Within optB88-vdW//rev-vdW-DF2, H$_2$O adsorbed on (110)-oriented Mo precovered with ethylbenzene at 1.7 × 10¹⁴ molecules/cm² (1.75 nm² cell, PhEt: ethylbenzene) (remark: the same calculation in rev-vdW-DF2 missed its lab check on clean surfaces; the search may have missed a lower arrangement of the layer) is found to have an adsorption energy (negative if bound) of -0.58 eV.